| Formula | Space group | System | Method | Remark | Formation energy [eV] |
|---|---|---|---|---|---|
| pyrite-type PtSb2 | Pa-3 | neutral Pt vacancy, 24-atom cell, Sb-rich | rev-vdW-DF2 | doubtful: it includes the strain energy of another functional's geometry | 1.63 |